DFT results

Formula; Space group; System; Method; Remark; Result
InAl₁₁O₁₇; P6₃/mmc, #194; (10-10)-oriented surface, outermost layer In (out of InAl₆O₃), subsurface half a layer of O, Al₆O₃ (out of InAl₆O₃) and 2 O, from the bulk band edges; r²SCAN; -; conduction band minimum below the vacuum level 1.5 eV
ScCo₃C; Pm-3m, #221; (110)-oriented surface, outermost layer ScCoC, subsurface 2 Co; r²SCAN; -; workfunction 3.2 eV
Fe₃GaGe₂; P6/mmm, #191; (0001)-oriented surface, outermost layer 2 Ge, subsurface Fe₃Ga and, on the other side, outermost layer Fe₃Ga, subsurface 2 Ge; r²SCAN; -; "mean surface excess energy per unit area 1.55 J m⁻²; average isotropic surface stress (positive = tensile) 1.2 N/m"
Al2O3; -; Ag migration by the interstitial mechanism, corundum, charge +2, unpaired electrons: 1; RPA+ on HSE06's orbitals; this method missed its lab check; 3D migration barrier 2.11 eV
Ca2Al2O5; Fmmm; Li on Ca's site, in the growth that favours it most; r²SCAN with HSE06 band edges; further charges may be stable; formation energy for EF in the middle of the band gap 0.14 eV
Sr3AlAs3; Cmce; Li on Sr's site, site 8f at 0 0.17 0.15; r²SCAN+rVV10 with HSE06 band edges; further charges may be stable; "zero-phonon energy for electron capture at a centre of charge 0 1.29 eV; reorganisation energy λ for electron capture by a centre of charge 0 0.27 eV; average vibrational quantum for electron capture by a centre of charge 0 23 meV; Huang–Rhys factor (lower bound) for electron capture in the 0 charge state 11.5; classical ΔEb for nonradiative electron capture at charge 0 0.99 eV; peak emission energy Eem for electron capture at charge 0 (if radiative) 1.03 eV"
1T-TiS₂; P-3m1, #164; F substituting for S; HSE; -; "(+1/0) CTL above the VBM 0.62 eV; (+1/0) CTL below the CBM 0.00 eV"
Mg4CdS5; I-4m2; Li on Mg's site, site 4e at 0 0 0.4; r²SCAN with HSE06 band edges; -; "(0/−1) CTL above the VBM 1.05 eV; (0/−1) CTL below the CBM 2.69 eV"